Computed values

bare Cu(111) surface, reaction [C2H3O2]* + Ru(chd)(CO)3 → [C2H3O2]Ru(chd)(CO)2* + CO (Ru(chd)(CO)3 = tricarbonyl(1,3-cyclohexadiene)ruthenium) at a full inhibitor layer of acetic acid (bound by AcOH → C2H3O2* + ½ H2; 6.7 per nm²), less one molecule per cell,, 1.48 nm² cell, gas at 10 Pa by transition-state theory on optB88-vdW//r²SCAN+rVV10 (remark: not checked against measurements; an unconfirmed saddle; with estimated vibrations) → Arrhenius Ea of the reaction from the adsorbed state at 250 °C 1.95 eV, log10(k/s⁻¹) from the adsorbed state at 250 °C -6.3, log10 kr (reverse reaction, kr in s⁻¹) at 250 °C 9.4, log10 of the reactive uptake coefficient at 250 °C -17.8
bare W(110), reaction [C4H9S]* + MoCp2H2 → H* + [C4H9S]MoH(C5H5)2 (MoCp2H2 = bis(cyclopentadienyl)dihydridomolybdenum) at a full inhibitor layer of butanethiol (bound by BuSH → C4H9S* + ½ H2; 6.1 per nm²), less one molecule per cell,, 1.48 nm² cell by r²SCAN+rVV10 (remark: not checked against measurements; from a constrained structure, not a true saddle; the reference layer relaxed to a lower form; the top may be a constrained point on the way into the layer) → ΔE‡ relative to the separated reactants 2.73 eV, ΔE‡ (from the adsorbed state) 3.30 eV
TiN(111), with a full layer of O in the places of the next N, and H on one O in three, carrying the product of Ru(chd)(CO)3 → Ru(chd)(CO)2* + CO, reaction Ru(chd)(CO)2* + H2 → RuH(chd)(CO)2* + H* (with that H on an atom that held the fragment), 0.93 nm² cell by rev-vdW-DF2//r²SCAN+rVV10 (remark: not checked against measurements; other bonds change too) → adsorbed-product state energy with respect to the isolated reactants 0.30 eV
a-Si3N4 surface at coverages of 4.3 nm⁻² for F and 4.3 nm⁻² for NH, reaction N-H* + RuCp2 → N-Ru(C5H5)* + CpH (RuCp2 = bis(cyclopentadienyl)ruthenium), 1.16 nm² cell, gas at 10 Pa by transition-state theory on ωB97M-V//r²SCAN+rVV10 (remark: not checked against measurements; its edge-sharing tetrahedra may be unusually reactive; one patch of a glass that a learned potential made; the slab has a lower form) → Ea for desorption of the gaseous product (Arrhenius, 250 °C) 1.57 eV, log10 of the rate coefficient for desorption of the gaseous product in s⁻¹ at 250 °C 4.1